* CdGa2SiO6 (space group C2/c): r2SCAN meta-GGA average volume per atom 12 Å³ per atom
* CsSrAsCl6 (space group P312): r2SCAN meta-GGA r2SCAN band gap without spin-orbit coupling 3.91 eV
* NaSrCmWO6 (space group F-43m): r2SCAN meta-GGA closest W–O contact distance 1.90 angstrom, closest Na–O contact distance 2.11 angstrom, closest curium–oxygen separation 2.84 angstrom, closest Sr–O contact distance 2.84 angstrom
* CdBeTe2 (space group P-4m2): r²SCAN+rVV10 electron effective mass in the ab plane 0.45 m₀, c-axis electron effective mass 0.22 m₀
* Ir5Zn2SiB2 (space group P4/mbm): r2SCAN meta-GGA density of states at the Fermi energy 0.12 per eV per atom
* Ta2V3Si4 (space group P21/c): r2SCAN meta-GGA magnetic moment per atom 0.0 μ_B/atom
* Sc3Fe2Si4 (space group C2/m): r2SCAN meta-GGA elastic constant C11 191 GPa, elastic constant C12 85.8 GPa, elastic constant C13 42.0 GPa, elastic constant C22 231 GPa, elastic constant C23 57.8 GPa, elastic constant C33 221 GPa
* ZrNi4In (space group F-43m): r2SCAN meta-GGA interband part of Im ε(ω) at a photon energy of 0.5 eV 113, interband part of Im ε(ω) at a photon energy of 0.75 eV 51, interband part of Im ε(ω) at a photon energy of 1 eV 39, interband part of Im ε(ω) at a photon energy of 1.25 eV 39, interband part of Im ε(ω) at a photon energy of 1.5 eV 30, interband part of Im ε(ω) at a photon energy of 2 eV 16
* Ba11Cd6Sb12 (space group C2/m): r²SCAN+rVV10 elastic constant C11 63.3 GPa, elastic constant C12 24.1 GPa, elastic constant C13 16.6 GPa, elastic constant C22 76.4 GPa, elastic constant C23 18.4 GPa, elastic constant C33 58.1 GPa
* MnCoP2 (space group Pmn21): r2SCAN meta-GGA occupation n_3d per Mn atom 6.0, occupied Mn 3d band centre relative to EF -2.47 eV, occupation n_3d per Co atom 8.0, occupied Co 3d band centre relative to EF -2.33 eV, occupation n_3p per P atom 3.6, occupied P 3p band centre relative to EF -4.98 eV
* LiScOS (space group P21/c): r2SCAN meta-GGA Sc quadrupolar coupling constant CQ (absolute value) 26.8 MHz, max. NQR freq. (Sc) 5.39 MHz, O-site Vzz -0.67 ×10²¹ V/m², EFG asymmetry parameter η at the O site 0.91, O quadrupolar coupling constant CQ (absolute value) 0.417 MHz, max. NQR freq. (O) 0.112 MHz
* YZr4N6 (space group Cmcm): r2SCAN meta-GGA ΔHf -1.9 eV per atom
* C15H17N3OS (space group P-1): r²SCAN+rVV10 shifted to the HSE06 gap direct optical absorption onset E_onset at 1 μm⁻¹ 3.40 eV, calculated absorption onset energy minus bandgap 0.01 eV, direct optical absorption onset E_onset at 10 μm⁻¹ 3.41 eV, optical absorption coefficient for vertical transitions at a wavelength of 589 nm 0.00 per μm, theoretical maximum power conversion efficiency of a 0.5 μm thick solar cell from direct absorption 1.7 %
* MgMn2Fe2(PO4)4 (space group Pm): r²SCAN+U occupation n_2p per O atom 5.1, occupied O 2p band centre relative to EF -4.79 eV
* Y12Co5Bi (space group Immm): r2SCAN meta-GGA occupation n_4d per Y atom 2.1, occupied Y 4d band centre relative to EF -1.53 eV, occupation n_3d per Co atom 7.9, occupied Co 3d band centre relative to EF -1.89 eV, occupation n_6s per Bi atom 1.6, occupied Bi 6s band centre relative to EF -11.35 eV
* Cs2TaF7 (space group C2/c): r2SCAN meta-GGA ⟨q_Bader⟩(Cs) 0.94 e, ⟨q_Bader⟩(Ta) 3.29 e, ⟨q_Bader⟩(F) -0.74 e